First-principles data

NbSe2Br2 (P-1)
functional: r²SCAN+rVV10
density: 5.23 g/cm³
energy above competing phases: -17 meV/atom
cohesive energy: 3.93 eV/atom